First-principles data

1. FeB2 (space group #191): PET-OMat-S (machine-learned potential) (remark: without LO-TO splitting) top optical phonon 826 cm⁻¹
2. RbScHgBr6 (space group #149): MACE-MPA-0 (machine-learned potential) (remark: without LO-TO splitting) top optical phonon 218 cm⁻¹
3. CaMg2Hg2 (space group #139), on the lattice of CaMg2Au2: r2SCAN (remark: without LO-TO splitting) top optical phonon 309 cm⁻¹
4. InGaSeTe (space group P3m1): optB88-vdW (remark: without LO-TO splitting) top optical phonon 262 cm⁻¹
5. InGa4AlSb6 (space group #156), -4.5% uniaxial strain along [11-20], other dimensions held: MACE-MPA-0 (machine-learned potential) (remark: without LO-TO splitting) top optical phonon 299 cm⁻¹
6. SrAg5Ga (space group I-4m2): PBEsol (remark: without LO-TO splitting) top optical phonon 187 cm⁻¹
7. Cd3N2 (space group #164), on the lattice of Ca3N2: PBEsol (remark: without LO-TO splitting) top optical phonon 240 cm⁻¹
8. Sr2HfZrP4 (space group #10): MACE-MPA-0 (machine-learned potential) (remark: without LO-TO splitting) top optical phonon 307 cm⁻¹